Crystal & System & Method & Remark & Electronic reaction energy ΔE$_r$ [eV] & Free energy of reaction, ΔG$_r$, at 200 °C and a partial pressure of 1 bar for each gas [eV] & Free energy of reaction, ΔG$_r$, at 300 °C and a partial pressure of 1 bar for each gas [eV] & Free energy of reaction, ΔG$_r$, at 400 °C and a partial pressure of 1 bar for each gas [eV] \\
\hline
reaction Rh(EtCp)(chd)(g) + 13 NH3(g) → Rh(s) + 13 HCN(g) + 43/2 H2(g) & chd: 1,3-cyclohexadiene & RPBE//rev-vdW-DF2 & this method missed its lab check, putting depositions too far uphill & 26.16 & 7.95 & 5.19 & 2.37 \\